Simulation summary

the [MoO₃(C₂H₄NO₂)(H₂O)]⁻ anion in water (distorted octahedral, singlet, ligand bound by 1 amine N and 1 carboxyl O; ligand, in any protonation state: glycinate) was studied in ωB97M-V/SMD//B3LYP-D4 with no outer waters, where its Wiberg bond order from Mo to the ligand's carboxyl O equals 0.32, its Wiberg bond order from Mo to the ligand's amine N equals 0.26, its lowest Wiberg bond order from Mo to oxo equals 1.48, its highest Wiberg bond order from Mo to oxo equals 1.55 and its Wiberg bond order from Mo to water equals 0.14.